{"compound": "barium cobalt manganese germanide BaCoMnGe2", "space_group": "Fdd2, #43", "method": "SevenNet-0 (machine-learned potential)", "arithmetic mean of the Voigt and Reuss shear moduli [GPa]": 15.44, "E_Hill [GPa]": 42.38}